First-principles data

Compound & Space group & System & Theory & Displacement d_max of the most displaced host atom [Å] \\
\hline
RbSn2AsBr2 & P-6m2 & neutral Rb interstitial, 24-atom cell & PBEsol & 2.324 \\
GaAl5Sb6 & P3m1, #156 & neutral Li_i, 36-atom host supercell & r2SCAN & 0.114 \\
PtTe & R-3m & neutral Pt interstitial, 28-atom cell & PBE & 0.098 \\
diamond cubic Si & Fd-3m & neutral Si interstitial, 54-atom cell & PBEsol & 0.112 \\